With DFT (r2SCAN), we obtain for the fcc Ag(111) / bcc W(110) junction (listed from the bottom up, matched at 14:15 surface cells, strained by up to 1.6%, close-packed rows parallel) (remark: an idealized interface) a Q_Bader/A of the lower Ag of -1.8 e/nm² and a net Bader charge per unit area of the upper W of 1.8 e/nm².